[r²SCAN] beta-Ag2CdI4 (I-42m, No. 121) (remark: without LO-TO splitting): highest-frequency Γ mode without LO–TO splitting = 141 1/cm
[MACE-MPA-0+D3(BJ) (machine-learned potential)] CaH4S2Br2 (C2/m) (remark: without LO-TO splitting): highest-frequency Γ mode without LO–TO splitting = 2425 1/cm
[LDA] Ga4PAsSb2 (P-4m2, No. 115) (remark: without LO-TO splitting): highest-frequency Γ mode without LO–TO splitting = 331 1/cm
[r²SCAN] cuprite Cu2O, +1.5% uniaxial strain parallel to [111] (remark: without LO-TO splitting): highest-frequency Γ mode without LO–TO splitting = 650 1/cm [observed: unstrained Cu2O (Pn-3m): highest zone-centre phonon = 79 meV (Γ4- (Γ15-) mode)]
[PET-OMat-S (machine-learned potential)] LiYPdGe (F-43m, No. 216) (remark: without LO-TO splitting): highest-frequency Γ mode without LO–TO splitting = 333 1/cm
[GGA-PBEsol] AlIn3P3Sb (Pm, No. 6), +1.2% uniaxial strain parallel to [100] (remark: without LO-TO splitting): highest-frequency Γ mode without LO–TO splitting = 412 1/cm
[PET-OMAD-S (machine-learned potential)] Ta3AlC2 MAX phase, +1% uniaxial strain parallel to [1-100] (remark: without LO-TO splitting): highest-frequency Γ mode without LO–TO splitting = 654 1/cm
[r²SCAN] K2ZnS2 (Ibam, No. 72) (remark: without LO-TO splitting): highest-frequency Γ mode without LO–TO splitting = 305 1/cm
[HSE] BaGeAs2O8 (C2/m, No. 12), -1% (001) biaxial strain (remark: without LO-TO splitting): highest-frequency Γ mode without LO–TO splitting = 969 1/cm
[r²SCAN] ZrPd3 (Pm-3m) (remark: without LO-TO splitting): highest-frequency Γ mode without LO–TO splitting = 196 1/cm
[r2SCAN+D3(BJ)] BiSbAs2 (R3m) (remark: without LO-TO splitting): highest-frequency Γ mode without LO–TO splitting = 219 1/cm
[r²SCAN] Hf3TiS8 (C2/m, No. 12) (remark: without LO-TO splitting): highest-frequency Γ mode without LO–TO splitting = 412 1/cm
[HSE] SrPb2SnO (P4/mmm, No. 123), at the lattice parameters of Ba2SrSnO (remark: without LO-TO splitting): highest-frequency Γ mode without LO–TO splitting = 177 1/cm
[HSE] Zr5Ru3 (P4/mmm, No. 123), -1.5% uniaxial strain parallel to [110] (remark: without LO-TO splitting): highest-frequency Γ mode without LO–TO splitting = 264 1/cm
[r2SCAN+D3(BJ)] Ti4S5Te3 (P3m1, No. 156), +2.4% uniaxial strain parallel to [11-20] (remark: without LO-TO splitting): highest-frequency Γ mode without LO–TO splitting = 364 1/cm
[HSE] Ag3SbO4 (P-43n, No. 218), -1% uniaxial strain parallel to [110] (remark: without LO-TO splitting): highest-frequency Γ mode without LO–TO splitting = 715 1/cm
[PET-OMAD-S (machine-learned potential)] Hf2S (P-3m1, No. 164) (remark: without LO-TO splitting): highest-frequency Γ mode without LO–TO splitting = 365 1/cm
[HSE] Sn2Ge3S2Te3 (Cm), -0.5% uniaxial strain along [100] (remark: without LO-TO splitting): highest-frequency Γ mode without LO–TO splitting = 254 1/cm
[GGA-PBEsol] NbW3Ti2C3 (P3m1) (remark: without LO-TO splitting): highest-frequency Γ mode without LO–TO splitting = 679 1/cm
[rVV10] SnGeSeTe (P2_1/m, No. 11), +2% uniaxial strain parallel to [010] (remark: without LO-TO splitting): highest-frequency Γ mode without LO–TO splitting = 182 1/cm
[PET-OMat-S (machine-learned potential)] Mg4NiGa (I422, No. 97) (remark: without LO-TO splitting): highest-frequency Γ mode without LO–TO splitting = 282 1/cm
[N12] CrTiSi3C5 (P3m1, No. 156), +1% (0001) biaxial strain (remark: without LO-TO splitting): highest-frequency Γ mode without LO–TO splitting = 816 1/cm
[HSE06+D3] SiH3I (Cmc2_1, No. 36), under 4 GPa (remark: without LO-TO splitting): highest-frequency Γ mode without LO–TO splitting = 2334 1/cm
[r²SCAN] CoB (Cmcm, No. 63), +3.38% shear deformation between [010] and [100] (remark: without LO-TO splitting): highest-frequency Γ mode without LO–TO splitting = 710 1/cm
[GGA-PBEsol] ZnAlBO4 (I-4, No. 82), under 8 GPa (remark: without LO-TO splitting): highest-frequency Γ mode without LO–TO splitting = 978 1/cm
[HSE] Cu2ThSb2 (P-3m1, No. 164) (remark: without LO-TO splitting): highest-frequency Γ mode without LO–TO splitting = 194 1/cm
[GGA-PBEsol] La3BiO3 (C2/m, No. 12) (remark: without LO-TO splitting): highest-frequency Γ mode without LO–TO splitting = 457 1/cm
[GGA-PBEsol] Si2CN4 (Aea2, No. 41), -0.5% (001) biaxial strain (remark: without LO-TO splitting): highest-frequency Γ mode without LO–TO splitting = 2323 1/cm
[PET-OMAD-S (machine-learned potential)] Zn4SSe2Te (Pmm2) (remark: without LO-TO splitting): highest-frequency Γ mode without LO–TO splitting = 285 1/cm
[r2SCAN+D3(BJ)] Sr2LaNbO6 (I4/m, No. 87) (remark: without LO-TO splitting): highest-frequency Γ mode without LO–TO splitting = 789 1/cm
[r²SCAN] CdZn4O2Te3 (R3m, No. 160) (remark: without LO-TO splitting): highest-frequency Γ mode without LO–TO splitting = 525 1/cm
[GGA-PBEsol] delafossite PtCoO2, -1.5% (10-10) biaxial strain (remark: without LO-TO splitting): highest-frequency Γ mode without LO–TO splitting = 750 1/cm [observed: unstrained PtCoO2 (delafossite, R-3m): highest zone-centre phonon = 728 cm⁻¹ (A1g, highest of Raman-active modes only, Raman scattering)]